{"compound": "HfSSe", "system": "2D slab", "method": "DFT-HSE06", "calculated energy band gap [eV]": 1.26}
{"compound": "hunchunite (Au2Pb)", "system": "(001) plane strained biaxially by +2%", "method": "revPBE", "calculated energy band gap [eV]": 0.00, "experiment": "unstrained Au2Pb (Fd-3m): band gap = 0 eV (a metal, no gap)"}
{"compound": "CdZnSeTe", "space_group": "Pmm2, orthorhombic", "system": "(001) plane strained biaxially by +2%", "method": "rSCAN", "calculated energy band gap [eV]": 1.23}
{"compound": "Pt2GeSi", "space_group": "P4/mmm", "system": "at 8 GPa", "method": "revTPSS", "calculated energy band gap [eV]": 0.00}
{"compound": "WMoO6", "space_group": "P6/mmm, hexagonal", "method": "PBE0@PBE", "calculated energy band gap [eV]": 2.48}
{"compound": "CdZnSn2O6", "space_group": "R3, rhombohedral", "system": "(10-10) plane strained biaxially by -1.5%", "method": "DFT-PBEsol", "calculated energy band gap [eV]": 1.21}
{"compound": "Ba3ZrPb2O9", "space_group": "P-3m1, trigonal", "method": "DFT-HSE06", "calculated energy band gap [eV]": 2.29}
{"compound": "WMn", "space_group": "P4/mmm, tetragonal", "method": "DFT-PBEsol", "calculated energy band gap [eV]": 0.00}